{"formula": "Li₄Nb₄O₇S", "sg": "Cm", "case": "+0.75% biaxial strain in the (001) plane", "xc": "r2SCAN meta-GGA", "d_max from Nb to its first coordination shell [Å]": 2.430, "ε_zz (z normal to the (001) plane) [%]": -0.273}
{"formula": "NbO₁₀SbTa₂", "sg": "Pm", "case": "+4.5% biaxial strain in the (010) plane", "xc": "DFT (PBEsol)", "d_max from Nb to its first coordination shell [Å]": 2.149, "ε_zz (z normal to the (010) plane) [%]": 0.999}
{"formula": "NbSn2S6", "sg": "C2/m", "case": "-3% uniaxial strain along [001]", "xc": "r²SCAN+D3(BJ)", "d_max from Nb to its first coordination shell [Å]": 2.498, "mean ε_trans [%]": 1.129}